DFT results

Compound; Case; Method; Shortest center-to-ligand Pt-F distance [angstrom]; Longest center-to-ligand Pt–F distance [angstrom]; Smallest angle between two Pt–F bonds at the same Pt atom [deg]; Widest F–Pt–F angle [deg]
gaseous PtF5; name: platinum pentafluoride; ωB97X-D3(BJ); 1.844; 1.858; 90; 176